Within r2SCAN+SOC, a neutral H interstitial in Ta8Pt (I4/mmm) (27-atom cell, Ta-rich) (remark: doubtful: it includes the strain energy of another functional's geometry) is found to have a defect formation energy of -0.3 eV.

Within vdW-DF3-opt2, a neutral Cd vacancy in CdZn2S2Te (P3m1) (24-atom cell, from the pure elements) (remark: doubtful: it includes the strain energy of another functional's geometry) is found to have a defect formation energy of 2.7 eV.

Neutral N at an interstitial site in VNi2Al3 (P4/mmm, No. 123) (pure-element reservoirs, 24-atom supercell) was studied in LDA (remark: doubtful: it includes the strain energy of another functional's geometry), where its defect formation energy equals -3.0 eV.

Within GGA-PBEsol, a neutral Al interstitial in Ga3Al3N5P (Cm) (36-atom cell, from the pure elements) is found to have a defect formation energy of 3.9 eV.